Simulation summary

1. amorphous In-Ga-O with In:Ga = 1:5, Ga atom (with a share of the trapped electrons; neighbours O at 1.95, 1.96, 1.97 and 2.01 Å; nearest metal Ga at 2.50 Å; 1.85 Å from the defect) at an O vacancy (charge 0; the missing O was bonded to 4 Ga; nearest metals Ga at 1.9 Å, Ga at 1.9 Å, Ga at 2.4 Å, Ga at 2.8 Å and Ga at 3.1 Å): DFT-r2SCAN (remark: such values missed their lab check; a learned potential made the glass; includes a lasting rearrangement of the glass) ⁷¹Ga quadrupole coupling C_Q (eQV_zz/h) 23.0 MHz, asymmetry parameter η of the electric field gradient tensor 0.19
2. isolated slab with 6 metal-atom layers built from bulk antipolar Pbca ZrO₂ in the (001) orientation, Miller indices referred to a 10.1 × 5.3 × 5.1 Å cell, 2 H₂O adsorbed per 53 Å² surface cell on each side: r²SCAN on r²SCAN+rVV10 geometries (remark: the same calculation in r2SCAN+rVV10 missed its lab check; the bare film is only metastable) total-energy change on adsorption per H₂O added to the pristine slab (negative if stabilizing) -2.188 eV
3. NbN in Fm-3m, constant hydrostatic P = 8 GPa, tension ∥ [111], other σ_ij relaxed, σ and ε referenced to the state under P alone: DFT-r2SCAN (remark: in r2SCAN the structure is unstable, or nearly so, even before it's strained) transverse strain along [1-10] at 1% tensile strain -0.4 %, transverse strain along [1-10] at 2.5% tensile strain -1.0 %, transverse strain along [1-10] at 5% tensile strain -1.9 %, transverse strain along [1-10] at 7.5% tensile strain -2.8 %, transverse strain along [1-10] at 10% tensile strain -3.7 %, transverse strain along [1-10] at 10.6% tensile strain -4.0 %
4. amorphous In-Zn-O with In:Zn = 1:5, Zn atom (with a share of the trapped electrons; neighbours O at 1.95 and 1.97 Å; nearest metal Zn at 2.36 Å; 2.09 Å from the defect) at an O vacancy (charge 0; the missing O was bonded to 1 In and 3 Zn; nearest metals Zn at 1.6 Å, Zn at 2.1 Å, Zn at 2.3 Å, In at 2.6 Å and Zn at 3.3 Å): DFT-r2SCAN (remark: such values missed their lab check; a learned potential made the glass) zinc-67 quadrupolar coupling C_Q 42.3 MHz, asymmetry parameter η of the electric field gradient tensor 0.24
5. 4H-polytype SiC(0001) with a single H on each top Si atom, after it has adsorbed 4.1 HCl per nm², reaction HCl(g) → HCl(surface, split or whole), 0.98 nm² surface cell: r²SCAN+rVV10 (remark: this method missed its lab check on metals; a rebuilt layer, which a real surface needn't reach; on the hexagonally stacked one of this polytype's two terraces) coverage-averaged reaction energy, 0 → this coverage -0.68 eV
6. cubic SrTiO3 (Pm-3m) with Ta on 12.5% of the Ti sites (2.1×10²¹ cm⁻³), periodic array of neutral dopants, at the undoped r2SCAN lattice, no spin-orbit coupling: TASK on r²SCAN geometries (remark: not checked against measurements; forms that distort the whole host were lower) electron–dopant scattering potential (rms matrix element × cell volume) for states 0.80 Å⁻¹ apart and 0.09 eV from the band edge 8 eV Å³
7. amorphous 2:1:3 indium-gallium-zinc oxide, O atom (bonded to 2 Ga and 1 Zn; to 1 Ga and 2 Zn without the defect; 2.76 Å from the defect) at interstitial H (charge -1; as H on metal; nearest metals Ga at 1.6 Å, Zn at 1.9 Å, Zn at 3.1 Å, In at 3.2 Å and In at 3.3 Å): DFT-r2SCAN (remark: not checked against measurements; a learned potential made the glass; usually not the lowest form at this charge; includes a lasting rearrangement of the glass; without the cell's charged background, about 0.2 eV higher per unit of positive charge; with the core hole its sign may differ) O 1s binding energy shift in the initial-state approximation, relative to the O mean in the pristine film -0.24 eV, initial-state O 1s core-level shift (CLS) from the same atom's binding energy in the pristine structure 0.21 eV
8. bare (10-10) face of AlN, surface Al atom (bonded to 3 N, and to C of the adsorbate; 0.1 Å above the adsorbate-free surface's top heavy atom) beside reacted AlMe2(OiPr) (split into C4H10AlO (on Al and N) and CH3 (on Al)), surface coverage 0.59 nm⁻²: r²SCAN+rVV10 (remark: other products may be lower) minimum Al–N bond length 1.90 angstrom, longest Al-N bond distance 1.92 angstrom, aluminum–carbon bond distance to the adsorbate 1.98 angstrom
9. a single Na adatom on graphene: r²SCAN+rVV10 shortest distance to an C atom at the transition state of the lowest-barrier hop 2.54 angstrom, Δz from the clean surface's topmost atom, at the saddle point of the hop with the lowest activation energy 2.37 angstrom, q_Bader at the saddle point of the easiest hop 0.74 e, size of the adatom's Hirshfeld spin moment at the activated state of the easiest hop 0.21 μ_B
10. GaN, pair made of Ca incorporated on the Ga sublattice and a N vacancy, charge +1, spin 1/2, about Cs symmetry, nucleus: Ga with 4 N at 1.92 to 1.98 Å, 3.02 Å from the atom with the most spin, mean of 2 alike: DFT-HSE06 (remark: rough, as it's sensitive to the k-mesh; the isotropic part lacks core polarization) gallium-69 contact hyperfine constant 23.7 MHz, ⁶⁹Ga anisotropic hyperfine parameter b (A∥ = a + 2b) 1.92 MHz
11. [WO₂F₂(OH)(H₂O)]⁻/[WOF₂(OH)₃]²⁻ redox couple in water: ωB97M-V/SMD//B3LYP-D4 with no outer waters and a literature proton hydration energy (remark: this method missed its lab check; the method's mean absolute error on like measurements is 0.49 V) standard electrode potential vs SHE -1.01 V
12. Mo₃Si in Pm-3n, Ti incorporated on the Si sublattice: DFT-r2SCAN (remark: not checked against measurements) solution energy of Ti relative to bulk Ti and bulk Si 1.25 eV